Cu1 Ni4 Se8 (F-43m, #216) | PBEsol | electronic density of states near the Fermi level (within about 0.4 eV): 0.596 states/eV per atom
Ag1 Mg1 Se4 Zn2 (Ama2, #40) | r2SCAN | electronic density of states near the Fermi level (within about 0.4 eV): 0.390 states/eV per atom | energy relative to the I-42m ordering: -13.22 meV per atom
Be1 Cu2 Se4 Sn1 (Aem2, #39) | mTASK | electronic density of states near the Fermi level (within about 0.4 eV): 0.235 states/eV per atom
Hf1 Se4 Ta1 (P-3m1, #164) | r²SCAN+rVV10+SOC | electronic density of states near the Fermi level (within about 0.4 eV): 0.339 states/eV per atom
B1 C1 Co1 Sc1 (Pmm2, #25) | AM05 | electronic density of states near the Fermi level (within about 0.4 eV): 0.576 states/eV per atom
Ba1 Rh1 Si1 (P213, #198), -3% isotropic strain within the (110) plane | PBEsol | electronic density of states near the Fermi level (within about 0.4 eV): 0.668 states/eV per atom | strain energy per atom: 9.550 meV per atom | ⟨σ∥⟩ (tension positive): -1.890 GPa
Pt5 S2 Se4 Te4 (P3m1, #156) | HSE06+D3(BJ) | electronic density of states near the Fermi level (within about 0.4 eV): 0.234 states/eV per atom
C5 Si5 Sn2 Ti2 (R3m, #160) | PBEsol | electronic density of states near the Fermi level (within about 0.4 eV): 0.452 states/eV per atom | spin polarization near the Fermi level: 5.11 % | highest spin moment of any atom: 0.190 μ_B
TiSn2NbSe8 (P3m1), -2% biaxial strain in the (0001) plane | r²SCAN+D3(BJ) | electronic density of states near the Fermi level (within about 0.4 eV): 0.263 states/eV per atom | strain energy per atom: 9.162 meV per atom | ⟨σ∥⟩ (tension positive): -3.138 GPa
Ir2 Mg1 O6 (Cmmm, #65) | r²SCAN+rVV10 | electronic density of states near the Fermi level (within about 0.4 eV): 0.476 states/eV per atom
Hf2 Mn1 Pt9 (P4/mmm, #123), AFM stacking of FM (100) layers | PBEsol | electronic density of states near the Fermi level (within about 0.4 eV): 0.570 states/eV per atom | highest spin moment of any atom: 3.990 μ_B
ordered Sn3Te0.5Se0.5 (Pmm2, #25), -1.6% isotropic strain within the (010) plane | PBEsol (remark: doubtful) | electronic density of states near the Fermi level (within about 0.4 eV): 0.402 states/eV per atom | strain energy per atom: 6.762 meV per atom
Hg1 Na1 (Cmcm, #63), at 3 gigapascals | optB88-vdW | electronic density of states near the Fermi level (within about 0.4 eV): 0.373 states/eV per atom
Ga2 Ru1 (P4/mmm, #123) | LDA | electronic density of states near the Fermi level (within about 0.4 eV): 0.392 states/eV per atom
Ag4 Cu10 Ni1 Pt1 (Pm, #6), uniaxial [001] strain of -3% | r2SCAN | electronic density of states near the Fermi level (within about 0.4 eV): 0.373 states/eV per atom | strain energy per atom: 6.719 meV per atom | axial stress under uniaxial loading (tensile positive): -5.395 GPa
Pt1 S8 Sn2 Ta1 (P2/m, #10) | LDA (VWN) | electronic density of states near the Fermi level (within about 0.4 eV): 0.242 states/eV per atom